DFT results

formula  space group  case  theory  remark  result
MnIrO4  P21  -  BEEF-vdW  doubtful  magnetic moment 0.35 μB per atom
Ca4Au4AsPBi2  P3m1  -  PBEsol  -  formation energy -0.73 eV per atom
NbRh2Cu3Al2  P3m1  -  r²SCAN  -  density 7.828 g/cm³; mean distance to the nearest neighbour 2.489 Å; lattice constant a 4.133 Å; lattice constant c 7.791 Å; mean distance from the Rh site to its 11 nearest neighbours 2.648 Å
YSc2Ga2N5  R3m  keeping the YSc2In2N5 lattice  LAK  -  electron effective mass 0.53 electron masses